Ba1 O8 P2 Pd1 in C2/m by r²SCAN => Ba 5p electron count per atom (filled states) 6.0, centre of gravity of the occupied Ba 5p states with respect to the top of the valence band -10.66 eV, Pd 4d electron count per atom (filled states) 7.8, centre of gravity of the occupied Pd 4d states with respect to the top of the valence band -4.01 eV, P 3p electron count per atom (filled states) 1.0, centre of gravity of the occupied P 3p states with respect to the top of the valence band -5.36 eV